Simulation summary

formula & symmetry & method & result \\
\hline
AgC2GaNb4 & P-6m2, No. 187 & r2SCAN meta-GGA & field gradient Vzz (Ag) -11.0 ×10²¹ V/m²; field gradient's asymmetry (Ag) 0.00; field gradient Vzz (Ga) -14.3 ×10²¹ V/m²; field gradient's asymmetry (Ga) 0.00; quadrupole coupling size (Ga) 59.0 MHz; highest NQR line (Ga) 29.5 MHz \\
Bi2Cr3O8 & P6_3mc, No. 186 & r²SCAN+U & mean Bader charge (Bi) 1.88 e; mean Bader charge (Cr) 1.95 e; mean Bader charge (O) -1.20 e \\